crystal, space group, case, method, result
rhombohedral CdSn₂As₂, "R-3m, rhombohedral", shear strain of +1.5% between the [11-20] and [1-100] directions, TM, electronic density of states near the Fermi level (within about 0.2 eV) 0.291 states/eV per atom
tetragonal MgScAu₂, "P4/mmm, tetragonal", -, DFT-PBEsol, electronic density of states near the Fermi level (within about 0.2 eV) 0.475 states/eV per atom; Fermi-surface average of vF 7.203 10⁵ m/s; G_VRH 35.62 GPa; polycrystalline Young's modulus (Hill) 95.23 GPa; direction-averaged ωp 6.388 eV; unscreened plasma energy in the basal plane 6.167 eV
rhombohedral Y₂Ru₃Pt, "R-3m, rhombohedral", -, DFT-r2SCAN, electronic density of states near the Fermi level (within about 0.2 eV) 0.629 states/eV per atom; G_VRH 62.15 GPa; polycrystalline Young's modulus (Hill) 167.1 GPa; elastic constant C11 270.0 GPa; elastic constant C12 174.8 GPa; elastic constant C13 113.3 GPa
trigonal SnGe₃C₂, "P3m1, trigonal", "(0001) biaxial strain, ε = -0.8%", DFT-r2SCAN, electronic density of states near the Fermi level (within about 0.2 eV) 0.124 states/eV per atom; strain energy 1.610 meV per atom; ⟨σ∥⟩ (tension positive) -1.899 GPa